Simulation summary

compound  symmetry  system  method  remark  log10 of the vacancy-to-host-atom ratio at which half of the boron is trapped at 100 °C  log10 of the vacancy-to-host-atom ratio at which half of the boron is trapped at 400 °C  log10 of the vacancy-to-host-atom ratio at which half of the boron is trapped at 800 °C
Mo3Al  Pm-3n  B trapped at a vacancy of Al  DFT (r2SCAN)  not checked against measurements  -60.8  -33.9  -21.5
VC (vanadium carbide)  Fm-3m, no. 225  B trapped at a vacancy of V  DFT (r2SCAN)  not checked against measurements; run without spin, though r2SCAN would give the crystal moments; the lone vacancy reconstructs, with host C displaced off the lattice sites  -35.7  -20.0  -12.7